Within GGA-PBEsol, monoclinic ordered Hf₀.₅Ti₀.₅O₂ (No. 7) is found to have a mean atomic volume of 10.5 Å³/atom. Within r2SCAN+rVV10, Si5Ge2C (P-42m) is found to have a mean atomic volume of 17.7 Å³/atom.